Calculated properties

gallium aluminum oxide (GaAlO3) [R32, #155], Ga self-interstitial; r2SCAN with HSE06 band edges (remark: further charges may be stable); transition level (+3/+1) above Ev: 4.47 eV; transition level (+3/+1) below Ec: 1.55 eV
strontium trisulfide [P-421m, #113], F at the S position, 4e site (0.18, 0.68, 0.47); DD-RSH-CAM; donor level (+1/0) above Ev: 0.71 eV; donor ionization energy (+1/0): 2.34 eV; acceptor ionization energy (0/-1): 1.19 eV; acceptor level (0/-1) below Ec: 1.86 eV
Lu2SiO5 [P21/c], O vacancy, site 4e at 0.4 0.7 0.5; r2SCAN with HSE06 band edges (remark: further charges may be stable); transition level (+2/0) above Ev: 3.39 eV; transition level (+2/0) below Ec: 2.95 eV
RbAg3S2 [C2/m], Cd on Ag's site, site 4i at 0.4 0 0.35; r2SCAN with HSE06 band edges; donor level (+1/0) above Ev: 1.12 eV; donor ionization energy (+1/0): 0.02 eV
Al2CS [P-4m2], F on S's site; DFT-HSE06; donor level (+1/0) above Ev: 1.15 eV; donor ionization energy (+1/0): 0.04 eV
rubidium magnesium arsenide (Rb2Mg5As4) [Cmcm, #63], Al at the Mg position, 8g site at (0.14, 0.37, 0.25); DD-RSH-CAM (remark: further charges may be stable); donor level (+1/0) above Ev: 2.36 eV; donor ionization energy (+1/0): 0.05 eV
Cu3GaAl2Se6 [C2], F on Se's site, site 4c at 0.25 0.38 0.0; r2SCAN with HSE06 band edges (remark: further charges may be stable); transition level (+1/-1) above Ev: 1.11 eV; transition level (+1/-1) below Ec: 0.80 eV
stannite Cu2ZnSiTe4 [I-42m], Cu vacancy; DFT-HSE06; acceptor ionization energy (0/-1): 0.04 eV; acceptor level (0/-1) below Ec: 1.10 eV